Compound	Space group	Functional	Theoretical direct band gap [eV]
GaAl4P5	No. 44	PBE+D3(BJ)	1.664